When the (100) La2Ni4GaP3 surface (space group P-4m2) (terminated by LaNi2GaP over LaNi2P2) is calculated with DFT (r2SCAN), the workfunction is 3.87 eV.
When a dilute Au solute in Cr3PdN (space group P-4m2) is calculated with DFT (r2SCAN) (remark: it replaces Pd; with a chemical potential of -0.3 eV for the replaced atom), the ΔH_sol (elemental solute reference) is -0.44 eV.
We ran r2SCAN with HSE06 band edges on a F_O center in CaTe2O5 (space group P2_1/c) (4e site at (0.48, 0.61, 0.09), most favorable growth conditions for the defect) (remark: further charges may be stable) and found that its formation energy in the +1 charge state with the Fermi level at the valence band maximum is -1.64 eV, its formation energy in the 0 charge state with the Fermi level at the valence band maximum is 1.49 eV and its formation energy in the -1 charge state with the Fermi level at the valence band maximum is 4.45 eV.
When a nearest-neighbor V_Y–N_O pair in cubic Y2O3 (space group Ia-3) is calculated with hybrid DFT (HSE06), the complex binding energy for N_O⁴⁺ + V_Y⁰ -> (N_O-V_Y)⁴⁺ (energy cost of separating the pair) is 4.73 eV, the complex binding energy for N_O²⁺ + V_Y⁰ -> (N_O-V_Y)²⁺ (energy cost of separating the pair) is 5.56 eV, the complex binding energy for N_O²⁺ + V_Y¹⁻ -> (N_O-V_Y)¹⁺ (energy cost of separating the pair) is 5.39 eV, the complex binding energy for N_O⁰ + V_Y⁰ -> (N_O-V_Y)⁰ (energy cost of separating the pair) is 4.46 eV and the complex binding energy for N_O⁰ + V_Y³⁻ -> (N_O-V_Y)³⁻ (energy cost of separating the pair) is 0.08 eV.
We ran r2SCAN with HSE06 band edges on a Rh_i center in 3R-AgRhO2 (at the defect's most favorable μ limit) and found that its formation energy in the +1 charge state with the Fermi level at the valence band maximum is 3.64 eV, its formation energy in the 0 charge state with the Fermi level at the valence band maximum is 4.79 eV and its formation energy in the -1 charge state with the Fermi level at the valence band maximum is 5.97 eV.
When a random alloy of CaxY1−xVO3 (x = 0.75) (space group Pnma) is calculated with r2SCAN+U, the V/N is 10.9 Å³ per atom.
We ran DD-RSH-CAM on a H_i center in SrMg2S3 (space group P-3m1) and found that its (1+/1−) CTL above the VBM is 2.54 eV and its (1+/1−) CTL below the CBM is 1.65 eV.
We ran r2SCAN with HSE06 band edges on a Li_Zn center in MgZnO2 (space group Pmc2_1) (remark: further charges may be stable) and found that its (0/1−) CTL above the VBM is 1.21 eV and its (0/1−) CTL below the CBM is 2.65 eV.